First-principles data

When the band of the C-O stretch of CO bonded to three Cu (one mode per cell) at the reacting site after the step Mo(CO)6 → Mo(CO)5* + CO* on clean Cu(111) (0.9 nm² cell) is calculated with rev-vdW-DF2 (remark: such values missed their lab check in r2SCAN+rVV10; the product may have lower forms), the vibrational frequency in the harmonic approximation is 1834 1/cm.
We ran r2SCAN with HSE06 band edges + a polaron self-interaction correction on Sc on the Ge site in hexagonal GeO2 (remark: such peaks were too low in GaN; this method missed its lab check on levels) and found that its emission peak energy for radiative electron capture in charge state 0 is 1.70 eV.
When a surface Rh atom (bonded to H and 9 Rh, and to C of the adsorbate; 0.1 Å above the adsorbate-free surface's top heavy atom; one of 2 alike) beside the adsorbed product of the step Me* → CH2* + H* (earlier: Me is adsorbed alone) on clean Rh(111) (coverage 1.01 per nm²) is calculated with r2SCAN on r2SCAN+rVV10 geometries (remark: the product may have lower forms), the ground-state Bader charge of Rh is 0.10 e, the Q_Bader of Rh (final state, incl. core-hole charge) is -0.03 e and the spread of initial-state Rh 3d5/2 binding-energy shifts over like sites (maximum minus minimum) is 0.08 eV.
When a Zn atom (bonded to 4 O; 2.82 Å from the defect) at interstitial H (charge -1; as H on metal; nearest metals Zn at 1.7 Å, In at 2.0 Å, Zn at 2.8 Å, In at 3.3 Å and Zn at 3.4 Å) in amorphous indium gallium zinc oxide with an atomic ratio of In:Ga:Zn = 1:1:4 is calculated with DFT (r2SCAN) (remark: such values missed their lab check; a learned potential made the glass; usually not the lowest form at this charge), the ⁶⁷Zn quadrupole coupling C_Q (eQV_zz/h) is 21.9 MHz and the quadrupolar asymmetry is 0.68.
When 6-layer WSe2 stacked AbA BcB CaC BcB CaC AbA from bottom to top (sites lettered from the bottom, anions in capitals) is calculated with rev-vdW-DF2 with spin-orbit coupling (remark: not checked against measurements), the average electrostatic potential at the atoms of layer 2 relative to those of layer 1 (layers numbered from the bottom) is -42.5 mV, the average electrostatic potential at the atoms of layer 3 relative to those of layer 2 (layers numbered from the bottom) is -50.9 mV, the average electrostatic potential at the atoms of layer 4 relative to those of layer 3 (layers numbered from the bottom) is 49.3 mV, the average electrostatic potential at the atoms of layer 5 relative to those of layer 4 (layers numbered from the bottom) is -51.7 mV and the average electrostatic potential at the atoms of layer 6 relative to those of layer 5 (layers numbered from the bottom) is -61.5 mV.
We ran DFT (r2SCAN) on Ge_In at the P core of the 30° Shockley partial dislocation in InP [F-43m, no. 216] (Burgers vector 1/6⟨112⟩, line along ⟨110⟩, glide plane (111), core structure: glide set, with its core atoms paired along the line, one defect per 16.7 Å of line) and found that its d_NN(Ge) at the dislocation core, q = +1 is 2.33 Å, its net atomic charge of Ge at the dislocation core from Löwdin population analysis, charge state +1 is 0.35 e, its distance of the lowest-energy site from the dislocation core centre, charge state +1 is 6.5 Å and its percentage excess in Voronoi volume, in the pristine core, at its preferred site in charge state +1 is -2.6 %.
We ran r2SCAN molecular dynamics on the recoil ejection of Cl from the surface of aminated monoclinic HfO2(001), with 3.8 bridging NH2 and 3.8 bridging OH per nm², then modified (added HCl: 0.9 per nm²) (kick along the outward normal to the Cl atom, which has 1 Cl-Hf bond to the surface and lies 0.25 Å below the highest atom, 1.06 nm² cell at 0 K, one trajectory after a recoil of 6.103 eV) and found that its kinetic energy of Cl along the surface normal at t = 8.8 fs is 5.69 eV, its kinetic energy of Cl along the surface normal at t = 19.3 fs is 4.95 eV, its kinetic energy of Cl along the surface normal at t = 28.3 fs is 4.42 eV, its kinetic energy of Cl along the surface normal at t = 38.8 fs is 3.95 eV and its kinetic energy of Cl along the surface normal at t = 50.8 fs is 3.52 eV.
When Pt on the Ba site in rhombohedral BaTiO3 is calculated with DD-RSH-CAM, the zero-phonon line for electron capture in charge state +1 is 3.01 eV, the relaxation energy for electron capture in charge state +1 is 1.18 eV, the mean phonon energy ħω for electron capture at q = +1 is 71 meV, the lower-bound estimate of the Huang–Rhys parameter S for electron trapping in charge state +1 is 16.7, the classical activation energy for non-radiative electron capture by a centre of charge +1 is 0.71 eV and the emission peak energy for radiative electron capture in charge state +1 is 1.83 eV.
When one impact of a neutral 75 eV Ar atom on Si(100)-(2×1), with one F on each dimer atom (incident along the normal, on a line that passes 1.31 Å from Si 2.5 Å below the top and 0.63 Å from Si 3.9 Å below the top, slab at 0 K, at the moment of the greatest force on the projectile) is calculated with DFT (r2SCAN) (remark: not checked against measurements; one trajectory, not a mean), the E_pot − E_pot(slab at rest, projectile at ∞) is 32.95 eV.
We ran DFT (r2SCAN) on niobium diffusion along the coincidence-site-lattice interface between iridium (111) and titanium-terminated TiN(111) (matched at 16:13 surface cells, rotated by 13.9°, TiN strained by 0.8% and 0.8%) (remark: this method missed its lab check; an idealized interface; metastable, as the host can rebuild around the defect) and found that its diffusion barrier of the Nb_IrV_Ir pair along [-101] is 2.88 eV and its diffusion barrier of the Nb_IrV_Ir pair along [1-21] is 2.88 eV.
We ran rev-vdW-DF2//r2SCAN+rVV10 on the reaction O-H* + O-Sb(NMe2)2* → (O)2Sb(NMe2)* + HNMe2 (later ligand exchange; following O-H* + Sb(NMe2)3 → O-Sb(NMe2)2* + HNMe2; the grafted Sb is bonded to one O of the surface) on amorphous SiO2 surface with an OH density of 4.1 nm⁻² (1.45 nm² cell) (remark: not checked against measurements; may be largely strain; one patch of a glass that a learned potential made) and found that its ΔE to the non-interacting products (reaction energy) is 0.70 eV, its surface reaction energy excluding product desorption is -0.03 eV and its E_des of the gaseous product is 0.73 eV.
We ran optB86b-vdW on r2SCAN geometries on vacancy-assisted Hf migration in NiSi2 [Fm-3m, no. 225] (on Ni's site, paired with a vacancy of Ni) (remark: not checked against measurements; the host rearranges differently round the pair and the lone vacancy; in the lowest pair an atom of Si has filled the Ni vacancy and left its own site empty) and found that its impurity–vacancy binding energy (positive if attractive) is 1.39 eV.
When the reaction Si-O + CH3OH → Si-OCH3 + H-O of one molecule with one Si-O bond in methylated silica glass (SiCOH) with equal numbers of methyl groups and Si atoms (simulation cell Si22C22O33H66) (lowest found in a search over such bonds) is calculated with r2SCAN+rVV10 (remark: barely checked against measurements; the glass is a bond-switching model; probably about 0.2 eV too low, to judge by coupled cluster on molecules), the energy of the activated complex relative to the free gas and the bare glass is 0.95 eV.
We ran PBEsol on HSE06 geometries on B on the C site neighboring Sc on the Si site in 4H-SiC (4H polytype, charge -1, spin 1/2, on the hexagonal site of C and the quasi-cubic site of Si, about Cs symmetry, nucleus: Sc with 3 C at 2.11 to 2.15 Å and 1 B at 2.15 Å, part of the defect, 2.15 Å from the atom with the most spin) (remark: not checked against measurements) and found that its scandium-45 quadrupole coupling constant (QCC) is -16.1 MHz.
We ran harmonic transition-state theory on rev-vdW-DF2 on the reaction Ti(N(CH3)2)2Cl2* → Ti(N(CH3)2)Cl2* + N(CH3)2* on Si-terminated C54-TiSi2(111) precovered with 17.6 Ti per nm² (1.36 nm² cell) (remark: this method missed its lab check on clean surfaces' barriers; the program warned about an electronic state; an adsorbed state may be short-lived; it may split as it lands; may be too fast, as any rise to the separated fragments isn't counted) and found that its log10 k_fwd (s⁻¹) at 200 °C is 11.0, its log10 k_fwd (s⁻¹) at 300 °C is 11.4 and its log10 k_fwd (s⁻¹) at 400 °C is 11.6.
We ran HSE06 on r2SCAN geometries on an O atom (bonded to 2 In, 1 Ga and 1 Zn; 3.04 Å from the defect) at an O vacancy holding one H (charge -1; as H on metal; the missing O was bonded to 2 In and 2 Zn; nearest metals Zn at 1.7 Å, Zn at 1.9 Å, In at 2.4 Å, Zn at 2.5 Å and Ga at 3.2 Å) in amorphous indium gallium zinc oxide with an atomic ratio of In:Ga:Zn = 3:1:1 (remark: such values missed their lab check; a learned potential made the glass; it may ionize in a larger cell; metals trap two of the electrons, and in HSE06 such forms are almost never as stable as charge +1; includes a lasting rearrangement of the glass) and found that its ¹⁷O quadrupole coupling C_Q (eQV_zz/h) is 2.07 MHz.
When interstitial O near the interface of Al2O3 on 4H-SiC(0001) (0.4 Å into the amorphous Al2O3 from interface 2, the C face, (000-1), of 4H-SiC against Al2O3, bonded to 1 Al + 1 C at charge +1, bonded to 1 Al + 1 C at charge 0, Fermi level at the VBM of 4H-SiC, against O2 molecules) is calculated with hybrid DFT (HSE06) (remark: one site in one model; not checked against measurements), the ΔH_f (q = +1) is -1.43 eV and the ΔH_f (q = 0) is -1.34 eV.
When Ge:Cd (Fd-3m, 3.12 at.% substitutional, N_Cd = 1.4×10²¹ cm⁻³) (periodic array of neutral dopants, at the undoped r2SCAN lattice, no spin-orbit coupling, conduction band edge taken at L) is calculated with DFT (r2SCAN) (remark: the same calculation in HSE06 missed its lab check; the band edge that is followed isn't the host's outermost in this method), the calculated ΔE_g (undoped host, same hole density, jellium background) is 0.030 eV.
When atomic N adsorbed on Ru/Si-terminated CsCl-type RuSi(110) precovered with 14.4 Si per nm² (0.97 nm² cell) is calculated with rev-vdW-DF2 (remark: this method missed its lab check on clean surfaces; the surface itself rearranges), the E_f (vs. NH3(g), H2(g)) is -0.32 eV and the coverage-induced change in adsorption energy from the clean surface (positive if weaker) is -1.05 eV.
When the band of the Co-Mo stretch of Mo bonded to two Cl, four Co and O (mixed with the motion of the slab's own bonds; symmetric Co-O stretch of O bonded to two Co and Mo; one mode per cell) at the reacting site after the step MoO2Cl2 → MoOCl2* + O* on bare Co(0001) (0.8 nm² cell) is calculated with r2SCAN+rVV10 (remark: such values missed their lab check in r2SCAN+rVV10; the product may have lower forms; less sure, as it couples to atoms that were held), the vibrational frequency in the harmonic approximation is 305 1/cm.
We ran r2SCAN on r2SCAN+rVV10 geometries on a surface Zn atom (bonded to 3 O, and to O of the adsorbate; 1.3 Å below the adsorbate-free surface's top heavy atom) beside intact adsorbed CO on hydroxylated wz-ZnO(0001) (5.6 μ-OH nm⁻²) (coverage 0.92 per nm²) (remark: the slab has an unscreened polarization field; a bond of the surface opens) and found that its ground-state Bader charge of Zn is 1.30 e and its Q_Bader of Zn (final state, incl. core-hole charge) is 1.88 e.
We ran DFT (r2SCAN) on As on the N site in wurtzite AlN (net spin 2 μB at charge +2 and 1 μB at charge +1) (remark: the spin is unsure; such values missed their lab check) and found that its E(q = +2, R_eq of q = +1) − E(q = +2, R_eq of q = +2) is 0.54 eV, its S_HR in charge state +2, from the geometry of charge state +1 is 11, its ħω_eff, charge state q = +2, along the +2/+1 configuration coordinate is 37 meV, its E(q = +1, R_eq of q = +2) − E(q = +1, R_eq of q = +1) is 0.63 eV, its S_HR in charge state +1, from the geometry of charge state +2 is 13 and its ħω_eff, charge state q = +1, along the +2/+1 configuration coordinate is 40 meV.
We ran HISS on a vacant O site with 2 N occupying 2 adjacent O sites, near the amorphous HfO2/amorphous SiO2 interface (1.2 Å into the amorphous HfO2 from interface 1) (remark: one site in one model; a metastable level in HSE06; a nearby site is lower; a lower state of another sort isn't counted; the same calculation in HSE06 missed its lab check) and found that its E(+1/0) − E_V, with E_V of amorphous HfO2 is 2.25 eV.
We ran DFT (r2SCAN) on an O atom (bonded to 4 Zn; 3.31 Å from the defect) at an O vacancy holding one H (charge +1; as H on metal; the missing O was bonded to 1 Ga and 2 Zn; nearest metals Ga at 1.8 Å, Zn at 1.9 Å, Zn at 2.4 Å, Zn at 3.3 Å and Zn at 3.4 Å) in a-GaZnO (Ga:Zn = 1:2) (remark: such values missed their lab check; a learned potential made the glass) and found that its ¹⁷O quadrupole coupling C_Q (eQV_zz/h) is -1.80 MHz and its quadrupolar asymmetry is 0.58.